Simulation summary

formula & system & functional & remark & ⁹¹Zr anisotropic hyperfine coupling constant b (A∥ = a + 2b) [MHz] \\
\hline
monoclinic zirconium(IV) oxide & tungsten incorporated on the zirconium sublattice, charge -1, spin 3/2, about C1 symmetry, nucleus: Zr with 7 O at 2.05 to 2.27 Å, 3.18 Å from the atom with the most spin & PBEsol on HSE06 geometries & hardly checked against measurements for such a metal; the isotropic part lacks core polarization & -0.33 \\